First-principles data

formula; system; theory; remark; result
α-cristobalite SiO2(101) slab with single (Q3) silanols at a coverage of 4.9 nm⁻²; "C atom (in C2H5Cl3Ta; bonded to 3 H and C) of the adsorbed product of the step O-TaCl4* + BEt3 → O-TaEtCl3* + BEt2Cl (earlier: TaCl5 binds at O-H and loses Cl as HCl), adsorption density 0.61 nm⁻²"; r2SCAN ΔSCF on r2SCAN+rVV10 geometries; "its lab check passed, but had no case like this; the product may have lower forms"; core-level C 1s binding energy (from the vacuum level of the adsorbate-free surface, calibrated to one measured line) 290.36 eV
bare Ru(0001) surface; "C atom (bonded to H, 2 C and Hf, and to Ru of the surface; one of 5 alike) of intact adsorbed HfCp2Me2, adsorption density 0.99 nm⁻²"; PBEsol ΔSCF on r2SCAN+rVV10 geometries; "its lab check passed, but had no case like this; at best metastable, as a reacted form is lower"; core-level C 1s binding energy (from the Fermi level, calibrated to one measured line) 284.84 eV